α-cristobalite SiO2(101) surface with a single-silanol density of 4.9 nm⁻², reaction O-WCl4* + GeH4 → O-WHCl3* + GeH3Cl (ligand swap with a co-reactant; following O-H* + WCl5 → O-WCl4* + HCl; the grafted W is bonded to one O and one OH of the surface), surface supercell of 1.63 nm² by HSE06-D3(BJ)//r²SCAN+rVV10 with a ωB97M-V cluster correction (remark: not checked against measurements) => adsorption energy prior to reaction, negative for binding -0.31 eV, reaction energy with both reactants and products at infinite separation 0.28 eV, energy of reaction from isolated reactants to adsorbed products, before any product desorbs -0.10 eV, energy required to desorb the gaseous product 0.38 eV
the reaction MoOCl4* + SiH3* → MoOCl3* + SiH3Cl* on Mo(321) by harmonic transition-state theory on rev-vdW-DF2 (remark: this method missed its lab check on barriers; only an estimate, as no saddle converged; further bonds break past the saddle) => log10(k_f/s⁻¹) at 200 °C, per site at unit coverages 6.1, log10(k_f/s⁻¹) at 300 °C, per site at unit coverages 7.3, log10(k_f/s⁻¹) at 400 °C, per site at unit coverages 8.2, 300 °C reverse rate constant per site at unit coverages, log10(k/s⁻¹) 8.6
a-In-Ga-O (cation ratio In:Ga = 1:2), O atom (neighbours Ga at 1.84 Å (which has 4 O), Ga at 1.93 Å (4 O), Ga at 1.95 Å (4 O); 2.48 Å from the defect) at an O vacancy (charge +1; the missing O was bonded to 1 In and 2 Ga; nearest metals In at 1.9 Å, Ga at 1.9 Å, Ga at 2.3 Å, Ga at 3.1 Å and Ga at 3.7 Å) by LAK on r²SCAN geometries (remark: not checked against measurements; a learned potential made the glass; this form is never the stable one in HSE06) => Fermi contact coupling A_iso of ¹⁷O -84.0 MHz, principal ¹⁷O HFCC (smallest in magnitude) -75.0 MHz, ¹⁷O hyperfine coupling A_yy (intermediate-magnitude principal value) -75.0 MHz, principal value of A(¹⁷O) with the largest magnitude -101 MHz
gas-phase dissociative ionization e⁻ + AlMe2(OH) → AlMe(OH)⁺ + CH3 + 2 e⁻ by r²SCAN-D4//ωB97X-D3(BJ) (remark: not checked against measurements) => thermochemical threshold E_th(0 K) 9.97 eV
near-interface Si dangling bond backed by three Si, Al2O3 on Si(001), 0.9 Å into the Si from interface 1, the upper (001) face of Si against Al2O3, total charge 0, reaction: Si• + H2O → Si-OH + H by DFT-r2SCAN (remark: one path at one site in one model; the bonds that change differ from those named; the released atom ends up bonded, not free; only H's modes are counted; not checked against measurements) => ΔZPE of the forward barrier for H -0.198 eV, ZPE correction to the forward barrier (D) -0.140 eV, ΔE_ZPE,rev (H) -0.111 eV, zero-point correction to the reverse barrier with deuterium -0.078 eV, zero-point energy of the products minus that of the reactants, with hydrogen -0.087 eV, difference in zero-point energy between products and reactants, with deuterium -0.062 eV
SrCu2Si2 [I4/mmm, #139], DFT-r2SCAN optimised crystal structure by HSE06 + Boltzmann transport with a constant relaxation time (remark: the same calculation in r2SCAN missed its lab check on Hall coefficients for a constant mean free path) => ordinary low-field Hall coefficient R_H for B ∥ a at 295 K (negative for electrons) 0.537 ×10⁻¹⁰ m³/C, normal Hall coefficient at 295 K in a weak magnetic field parallel to c (negative for n-type conduction) -0.012 ×10⁻¹⁰ m³/C, directionally averaged low-field Hall coefficient R_0 at T = 295 K 0.354 ×10⁻¹⁰ m³/C
gas-phase dissociative electron attachment e⁻ + Ta(NtBu)H2 → TaH2 + NtBu⁻ by ωB97M-V//ωB97X-D3(BJ) (remark: not checked against measurements; a ground state's spin is unsure) => thermochemical threshold E_th(0 K) 6.02 eV
Ge [Fd-3m], Co on Ge's site at the 90° Shockley partial, Burgers vector 1/6⟨112⟩, line along ⟨110⟩, glide plane (111), core structure: glide set, with the double-period reconstruction, one defect per 16.1 Å of line by HSE06 on r²SCAN geometries (remark: not checked against measurements; an electronic state is unsure) => equilibrium charge state q at the dislocation core for E_F = E_VBM + E_g/2 -1 e, most stable charge state in the bulk with the Fermi level at mid-gap -2 e, 0/-1 charge-state transition energy in the bulk crystal, away from the dislocation, referenced to the bulk valence band edge 0.11 eV, -1/-2 charge-state transition energy in the bulk crystal, away from the dislocation, referenced to the bulk valence band edge 0.25 eV
the reaction OCCHCO* → CHCO* + CO* on Co(0001) by rev-vdW-DF2 => breaking C–C bond length in the transition state 1.73 Å, TS imaginary mode frequency with a frozen slab (absolute value) 292 cm⁻¹, net Bader charge of the adsorbate at the transition state -0.96 e, ZPE correction to the forward barrier -0.06 eV
hydroxylated monoclinic HfO2(-111), with 2.3 terminal OH and 2.3 bridging OH per nm², band of the skeletal bend at C bonded to C and two O (mixed with the skeletal bend at C bonded to C and three F; the lower in wavenumber of 2 such; one mode per cell) at the reacting site after the step OH* + CF3COOH → O2CCF3* + H2O, 1.3 nm² cell by DFT-PBEsol (remark: not checked against measurements; the product may have lower forms) => I_IR per cell (E ⊥ surface) 0.8 km/mol
C2H4 on OH-terminated hexagonal La2O3(0001) with 10.0 OH per square nanometre, undissociated, 0.83 molecules/nm² by ωB97M-V//r²SCAN+rVV10 (remark: not checked against measurements; one of several forms of this termination; the surface is metastable, as it has a lower form) => adsorption energy (negative if bound) -0.36 eV
bare Ru(0001), surface Ru atom (bonded to H and 9 Ru, and to S of the adsorbate; 0.1 Å above the adsorbate-free surface's top heavy atom; one of 2 alike) beside reacted H2S (split into S (on Ru) and 2 × H (on Ru)), coverage 0.99 per nm² by RPBE ΔSCF on r²SCAN+rVV10 geometries (remark: other products may be lower) => Ru 3d5/2 core-level binding energy relative to E_F (calibrated against one experimental peak) 279.80 eV, Ru 3d5/2 relative binding energy (substrate line set to zero) -0.19 eV
gas-phase ion-pair formation e⁻ + MoCl2(NCMe) → MoCl(NCMe)⁺ + Cl⁻ + e⁻, NCMe: acetonitrile by PBE0-D3(BJ)//ωB97X-D3(BJ) (remark: not checked against measurements) => thermochemical threshold E_th(0 K) 7.51 eV
Li–Mg pair (neutral atoms, isolated), ΔE = E_pair − ΣE_atom, lowest electronic state identified by scalar-relativistic Hartree-Fock (remark: not checked against measurements) => E_int at R = 0.25 Å 587.9 eV, E_int at R = 0.3 Å 413.9 eV, E_int at R = 0.35 Å 310.3 eV, E_int at R = 0.4 Å 241.5 eV, E_int at R = 0.45 Å 187.9 eV, E_int at R = 0.5 Å 145.2 eV
TiSi2 [Fddd], interstitial P, most stable site, P takes a site of Si and pushes that atom out, P next to 4 Si and 4 Ti, host Si displaced off the lattice sites, P taken from PH3 with release of H2 by DFT-r2SCAN (remark: not checked against measurements; a lower, broken-up form of the interstitial isn't counted) => energy of solution ΔE_sol (ZPE not included) 2.22 eV, solution energy E_sol including zero-point energy 2.03 eV
interstitially N-doped (101) twin boundary in MnP-type NiSi, solute coverage of 0.99 nm⁻² by LAK + Landauer transport (remark: the same calculation in r2SCAN missed its lab check on pure metals' clean boundaries; a lower structure may exist; may not be converged) => change in specific resistance relative to the clean grain boundary 0.63 fΩ m², AR 2.38 fΩ m², R̄ 59.5 %, areal Landauer conductance 0.2500 ×10¹⁵ S/m²